{"formula": "MgZn₂C₃N₆", "sg": "C2/m", "xc": "DFT (r2SCAN)", "mean separation ⟨d⟩ between magnesium and its 6 closest neighbors [Å]": 2.187, "mean separation ⟨d⟩ between zinc and its 6 closest neighbors [Å]": 2.179}
{"formula": "magnesium lead tin sulfide (Mg₂PbSnS₄)", "sg": "P2/m", "xc": "DFT (r2SCAN)", "mean separation ⟨d⟩ between magnesium and its 6 closest neighbors [Å]": 2.662}
{"formula": "ordered H₂Mg₀.₅Cd₀.₅O₂", "sg": "P1", "xc": "DFT (r2SCAN)", "mean separation ⟨d⟩ between magnesium and its 6 closest neighbors [Å]": 2.127}
{"formula": "calcium magnesium iron oxide (CaMgFe₄O₆)", "sg": "C2/m", "xc": "DFT-PBEsol", "mean separation ⟨d⟩ between magnesium and its 6 closest neighbors [Å]": 2.089, "mean separation ⟨d⟩ between calcium and its 6 closest neighbors [Å]": 2.252}
{"formula": "Mg₅AsP₇", "sg": "Cm", "xc": "DFT (r2SCAN)", "mean separation ⟨d⟩ between magnesium and its 6 closest neighbors [Å]": 2.743}